WMo5Pt2 in P-4m2, #115 was studied in DFT-PBEsol, where its density of states N(E) averaged over approximately EF ± 0.2 eV equals 0.911 states/eV per atom, its Hill-averaged shear modulus GH equals 99.28 GPa, its Young's modulus (Voigt–Reuss–Hill average) equals 267.9 GPa, its second-order elastic constant C11 equals 544.5 GPa, its second-order elastic constant C12 equals 172.7 GPa and its second-order elastic constant C13 equals 169.4 GPa.